In2Al3SbAs4 (space group Cm) | DFT-r2SCAN | mean electron effective mass 0.09 electron masses
Li2Ag3In3 (space group No. 8), (001) in-plane biaxial strain of +3% | DFT (LDA) | calculated band gap 0.00 eV
In2TiMoO6 (space group No. 123) | MACE-MPA-0 (machine-learned potential) | volume 13.0 Å³ per atom
ZrTiPd2Sn2 (space group No. 115) | PW91 | calculated smallest direct gap 0.504 eV